DFT results

1. amorphous indium gallium zinc oxide with an atomic ratio of In:Ga:Zn = 2:3:1, O atom (neighbours Ga at 1.84 Å (which has 4 O), Ga at 1.95 Å (4 O), In at 2.12 Å (6 O); 2.35 Å from the defect) at interstitial H (charge -1; as H on metal; nearest metals Zn at 1.6 Å, Ga at 1.7 Å, Ga at 3.2 Å, Ga at 3.5 Å and Zn at 3.6 Å): r2SCAN (remark: not checked against measurements; a learned potential made the glass; usually not the lowest form at this charge; without the cell's charged background, about 0.2 eV higher per unit of positive charge; with the core hole its sign may differ) initial-state O 1s binding energy relative to the average for oxygen in the defect-free film -0.52 eV, O 1s binding energy shift in the initial-state approximation, relative to the same atom without the defect -0.77 eV
2. amorphous indium gallium zinc oxide with an atomic ratio of In:Ga:Zn = 3:2:1, O atom (of a hydroxyl; neighbours Zn at 1.93 Å (which has 4 O), Zn at 1.94 Å (4 O); H at 0.983 Å; 0.98 Å from the defect) at interstitial H (charge +1; as a hydroxyl; nearest metals Zn at 2.4 Å, Ga at 2.5 Å, Zn at 2.5 Å, In at 2.9 Å and In at 3.1 Å): r2SCAN (remark: not checked against measurements; a learned potential made the glass; without the cell's charged background, about 0.2 eV higher per unit of positive charge; with the core hole its sign may differ) initial-state O 1s binding energy relative to the average for oxygen in the defect-free film 0.04 eV, O 1s binding energy shift in the initial-state approximation, relative to the same atom without the defect 0.47 eV